Relaxed structures from a DFT study of Si on Al's site next to Y on Al's site in AlN (P63mc)

They can include metastable forms, forms that only their symmetry keeps from distorting, and reference structures, such as a clean host or a free molecule. Many lattices were held, and may come from another functional. Learned potentials proposed many of the starting structures, and made any amorphous part.

A supercell with the defect (34 Al, 36 N, 1 Si and 1 Y atoms, charge -1), relaxed in r2SCAN:
72
Lattice="-7.7678 -2.6908 -4.9789 7.7678 2.6908 -4.9789 4.6607 -8.0725 4.9789" pbc="T T T"
N -1.569 -0.92 -8.056
N 1.554 -0.886 -8.071
Al 0.002 -1.785 -7.47
N -1.548 -4.136 -5.714
N 1.523 -4.493 -5.558
N 3.101 -1.781 -5.578
N 0.032 -1.734 -5.576
N 4.696 0.854 -5.588
N 4.642 -4.481 -5.497
N -3.138 -1.888 -5.524
Al 1.618 -6.297 -4.974
Al 4.674 -6.282 -4.977
Al 3.076 -3.574 -4.991
Al 0.015 -3.504 -4.988
Al -1.599 -0.969 -4.982
Al 1.561 -0.861 -4.991
Al 4.661 -0.902 -4.989
Al 6.209 1.788 -4.98
Si -3.127 -4.021 -4.863
N 1.565 -6.276 -3.061
N 4.656 -6.324 -3.107
N 7.758 -6.296 -3.094
N -3.116 -3.558 -3.074
N -0.02 -3.584 -3.079
N 3.071 -3.556 -3.113
N -1.558 -0.891 -3.08
N 1.523 -0.87 -3.111
N 4.627 -0.893 -3.126
N 7.792 -0.872 -3.11
N -4.685 -6.289 -3.006
N 6.214 -3.583 -3.005
N -1.527 -6.306 -2.814
Al 4.593 -4.527 -2.559
Al 6.211 -1.715 -2.565
Al 3.106 -7.202 -2.478
Al 6.218 -7.168 -2.488
Al -4.672 -4.489 -2.485
Al 1.554 -4.47 -2.466
Al 7.829 -4.512 -2.528
Al -3.111 -1.772 -2.502
Al -0.01 -1.78 -2.496
Al 3.076 -1.759 -2.535
Al 9.304 -1.798 -2.487
Al -3.125 -7.171 -2.418
Al 0.037 -7.197 -2.406
Al -1.561 -4.489 -2.43
Al 4.656 0.853 -2.427
N 4.425 -4.694 -0.738
N 8.031 -4.624 -0.685
N 3.024 -1.665 -0.671
N -1.56 -9.824 -0.609
N 3.072 -7.258 -0.59
N 6.236 -7.151 -0.589
N 10.93 -4.489 -0.595
N 1.569 -4.441 -0.578
N -0.005 -1.773 -0.602
N 0.036 -7.188 -0.514
N -1.541 -4.473 -0.537
Y 6.154 -3.584 -0.064
Al 0.025 -9.01 0.005
Al 4.607 -6.356 -0.017
Al -1.536 -6.284 0.009
Al 7.837 -6.315 0
Al 1.59 -6.245 -0.003
Al 0.032 -3.563 -0.008
Al 3.224 -3.485 0.041
Al 1.517 -0.836 -0.016
N 1.584 -6.261 1.882
N 4.661 -6.262 1.891
N 7.788 -6.281 1.91
Al 3.115 -7.172 2.488
Al 6.216 -7.156 2.479

A supercell with the defect (34 Al, 36 N, 1 Si and 1 Y atoms, charge -1), relaxed in HSE06:
72
Lattice="-7.7678 -2.6908 -4.9789 7.7678 2.6908 -4.9789 4.6607 -8.0725 4.9789" pbc="T T T"
N -1.57 -0.922 -8.054
N 1.553 -0.886 -8.071
Al 0.002 -1.786 -7.47
N -1.547 -4.136 -5.711
N 1.524 -4.493 -5.557
N 3.102 -1.781 -5.58
N 0.032 -1.734 -5.576
N 4.695 0.855 -5.588
N 4.643 -4.479 -5.499
N -3.139 -1.901 -5.518
Al 1.616 -6.297 -4.973
Al 4.673 -6.281 -4.978
Al 3.077 -3.574 -4.993
Al 0.017 -3.503 -4.988
Al -1.6 -0.972 -4.981
Al 1.562 -0.861 -4.992
Al 4.661 -0.903 -4.991
Al 6.208 1.788 -4.979
Si -3.128 -4.008 -4.868
N 1.566 -6.276 -3.06
N 4.655 -6.325 -3.107
N 7.758 -6.295 -3.093
N -3.116 -3.555 -3.08
N -0.019 -3.584 -3.079
N 3.072 -3.556 -3.113
N -1.558 -0.891 -3.08
N 1.524 -0.871 -3.111
N 4.628 -0.895 -3.127
N 7.792 -0.872 -3.111
N -4.686 -6.289 -3.006
N 6.214 -3.583 -3.004
N -1.526 -6.306 -2.825
Al 4.592 -4.527 -2.558
Al 6.211 -1.714 -2.565
Al 3.106 -7.203 -2.477
Al 6.217 -7.168 -2.487
Al -4.67 -4.489 -2.488
Al 1.556 -4.47 -2.465
Al 7.828 -4.512 -2.525
Al -3.111 -1.772 -2.502
Al -0.01 -1.78 -2.495
Al 3.076 -1.76 -2.534
Al 9.304 -1.798 -2.486
Al -3.124 -7.17 -2.421
Al 0.038 -7.197 -2.408
Al -1.562 -4.489 -2.434
Al 4.656 0.849 -2.424
N 4.429 -4.695 -0.735
N 8.023 -4.62 -0.68
N 3.026 -1.659 -0.669
N -1.561 -9.823 -0.609
N 3.071 -7.261 -0.588
N 6.236 -7.152 -0.588
N 10.928 -4.489 -0.594
N 1.571 -4.441 -0.577
N -0.005 -1.773 -0.601
N 0.036 -7.189 -0.515
N -1.541 -4.475 -0.539
Y 6.149 -3.576 -0.068
Al 0.024 -9.012 0.005
Al 4.606 -6.357 -0.017
Al -1.535 -6.284 0.01
Al 7.836 -6.314 0.002
Al 1.59 -6.245 -0.003
Al 0.033 -3.563 -0.01
Al 3.228 -3.482 0.042
Al 1.516 -0.835 -0.016
N 1.583 -6.262 1.883
N 4.661 -6.262 1.892
N 7.789 -6.283 1.913
Al 3.115 -7.172 2.488
Al 6.216 -7.157 2.479

A supercell with the defect (34 Al, 36 N, 1 Si and 1 Y atoms, charge -1), relaxed in PBEsol:
72
Lattice="-7.7678 -2.6908 -4.9789 7.7678 2.6908 -4.9789 4.6607 -8.0725 4.9789" pbc="T T T"
N 1.552 -0.886 -8.071
N -1.573 -0.925 -8.043
Al 0.003 -1.79 -7.468
N -1.54 -4.132 -5.728
N 1.526 -4.496 -5.558
N 3.1 -1.781 -5.583
N 0.032 -1.735 -5.575
N 4.693 0.86 -5.575
N 4.646 -4.48 -5.502
N -3.14 -1.946 -5.5
Al 1.616 -6.295 -4.97
Al 4.674 -6.28 -4.977
Al 3.078 -3.574 -4.998
Al 0.023 -3.507 -4.989
Al -1.598 -0.981 -4.976
Al 1.562 -0.86 -4.994
Al 4.661 -0.905 -4.997
Al 6.206 1.789 -4.971
Si -3.124 -3.958 -4.876
N 1.567 -6.276 -3.058
N 4.655 -6.325 -3.104
N 7.756 -6.293 -3.09
N -0.019 -3.587 -3.08
N 3.071 -3.558 -3.117
N -3.117 -3.541 -3.066
N -1.56 -0.89 -3.078
N 1.519 -0.872 -3.114
N 4.626 -0.901 -3.131
N 7.797 -0.872 -3.119
N -4.684 -6.288 -3.008
N 6.214 -3.584 -3.009
N -1.524 -6.309 -2.834
Al 4.594 -4.524 -2.562
Al 6.215 -1.718 -2.58
Al 3.106 -7.203 -2.474
Al 6.217 -7.168 -2.484
Al -4.667 -4.485 -2.493
Al 1.556 -4.471 -2.467
Al 7.825 -4.51 -2.525
Al -3.114 -1.761 -2.485
Al -0.012 -1.782 -2.496
Al 3.072 -1.763 -2.539
Al 9.305 -1.798 -2.487
Al -3.123 -7.171 -2.428
Al 0.039 -7.199 -2.411
Al -1.569 -4.489 -2.444
Al 4.656 0.838 -2.423
N 4.432 -4.684 -0.733
N 8.016 -4.617 -0.674
N 3.022 -1.663 -0.674
N -1.56 -9.825 -0.607
N 3.069 -7.267 -0.585
N 6.236 -7.148 -0.586
N 10.927 -4.49 -0.591
N 1.578 -4.439 -0.578
N -0.011 -1.773 -0.601
N 0.043 -7.196 -0.515
N -1.539 -4.479 -0.543
Y 6.15 -3.56 -0.076
Al 0.023 -9.018 0.009
Al 4.608 -6.355 -0.015
Al -1.532 -6.289 0.006
Al 7.831 -6.311 0.012
Al 1.593 -6.243 -0.003
Al 0.033 -3.564 -0.018
Al 3.223 -3.473 0.042
Al 1.511 -0.838 -0.016
N 1.582 -6.262 1.884
N 4.66 -6.264 1.893
N 7.792 -6.289 1.923
Al 3.114 -7.172 2.49
Al 6.214 -7.16 2.481

A supercell with the defect (34 Al, 36 N, 1 Si and 1 Y atoms, charge -1), relaxed in RPBE:
72
Lattice="-7.7678 -2.6908 -4.9789 7.7678 2.6908 -4.9789 4.6607 -8.0725 4.9789" pbc="T T T"
N 1.552 -0.886 -8.071
N -1.574 -0.925 -8.045
Al 0.002 -1.789 -7.469
N -1.539 -4.132 -5.726
N 1.525 -4.496 -5.557
N 3.1 -1.781 -5.583
N 0.033 -1.734 -5.575
N 4.694 0.858 -5.578
N 4.644 -4.48 -5.499
N -3.141 -1.942 -5.502
Al 1.617 -6.296 -4.97
Al 4.674 -6.28 -4.978
Al 3.077 -3.573 -4.998
Al 0.023 -3.506 -4.988
Al -1.599 -0.981 -4.978
Al 1.563 -0.859 -4.995
Al 4.661 -0.905 -4.996
Al 6.206 1.789 -4.972
Si -3.126 -3.972 -4.874
N 1.567 -6.275 -3.059
N 4.655 -6.326 -3.104
N 7.756 -6.294 -3.091
N -0.019 -3.586 -3.079
N 3.071 -3.557 -3.117
N -3.115 -3.541 -3.066
N -1.559 -0.889 -3.079
N 1.519 -0.87 -3.114
N 4.625 -0.9 -3.131
N 7.796 -0.872 -3.117
N -4.685 -6.289 -3.006
N 6.214 -3.585 -3.01
N -1.524 -6.308 -2.823
Al 4.594 -4.524 -2.563
Al 6.214 -1.719 -2.58
Al 3.106 -7.203 -2.475
Al 6.217 -7.168 -2.485
Al -4.666 -4.486 -2.495
Al 1.556 -4.47 -2.466
Al 7.825 -4.51 -2.527
Al -3.113 -1.761 -2.488
Al -0.011 -1.781 -2.496
Al 3.072 -1.763 -2.54
Al 9.303 -1.799 -2.487
Al -3.124 -7.171 -2.424
Al 0.041 -7.199 -2.408
Al -1.567 -4.487 -2.44
Al 4.656 0.839 -2.422
N 4.428 -4.689 -0.735
N 8.02 -4.619 -0.677
N 3.018 -1.661 -0.676
N -1.56 -9.823 -0.609
N 3.068 -7.268 -0.586
N 6.237 -7.147 -0.586
N 10.929 -4.49 -0.592
N 1.578 -4.437 -0.577
N -0.011 -1.773 -0.601
N 0.044 -7.196 -0.513
N -1.538 -4.478 -0.54
Y 6.151 -3.565 -0.068
Al 0.024 -9.018 0.008
Al 4.607 -6.357 -0.016
Al -1.532 -6.288 0.005
Al 7.833 -6.312 0.01
Al 1.594 -6.242 -0.003
Al 0.034 -3.563 -0.016
Al 3.226 -3.471 0.042
Al 1.51 -0.836 -0.016
N 1.583 -6.261 1.883
N 4.661 -6.261 1.892
N 7.792 -6.287 1.921
Al 3.114 -7.171 2.489
Al 6.214 -7.159 2.479
